| Formula | Space group | System | Method | Remark | Defect formation energy [eV] |
|---|---|---|---|---|---|
| Ag5O6I | R-3c | neutral I-on-Ag antisite defect (6-fold site), relative to the pure elements, supercell of 24 atoms | DFT (PBEsol) | - | 0.4 |
| SnGe6Si3 | R3m | neutral Ge vacancy (site 4 of 6), 30-atom cell, from the pure elements | MACE-MPA-0 (machine-learned potential) | - | 2.3 |
| AgFeMo2O8 | P2 | neutral vacancy on the O sublattice (site 1 of 4), relative to the pure elements, supercell of 24 atoms | r2SCAN meta-GGA | not the ground state; doubtful: it includes the strain energy of another functional's geometry | 3.3 |
| InGa3Al2N6 | R3 | neutral N vacancy (site 1 of 4), 24-atom cell, from the pure elements | r2SCAN meta-GGA | doubtful: it includes the strain energy of another functional's geometry | 4.7 |